Calculated properties

YAl3N4 in Cm | PBE | mean distance from N to its 2 nearest neighbours: 1.942 Å
K2H4PN in Pm, #6 | PBE | mean distance from N to its 2 nearest neighbours: 1.033 Å | mean distance from P to its 2 nearest neighbours: 1.433 Å
In2AlAsN2 in Cm, #8 | PBE | mean distance from N to its 2 nearest neighbours: 2.014 Å | mean distance from As to its 2 nearest neighbours: 2.566 Å
Al2B2P3N in Pm, #6 | PBEsol | mean distance from N to its 2 nearest neighbours: 1.598 Å | mean distance from P to its 2 nearest neighbours: 2.015 Å